FePt3Ni2 [Cmmm, orthorhombic]; r2SCAN meta-GGA; energy of formation -0.3 eV per atom
YCo2P2 [P4/nmm, tetragonal]; PBEsol+SOC; net moment 0.1 μB per atom
PtZnPb2O6 [R3, rhombohedral], R3 order with 47% unlike pairs; r2SCAN meta-GGA (remark: doubtful: it includes the strain energy of another functional's geometry); energy of formation -1.0 eV per atom
Ta3CrAl2C2 [P3m1, trigonal], +3% biaxial strain in the (0001) plane; r2SCAN meta-GGA; calculated band gap 0.0 eV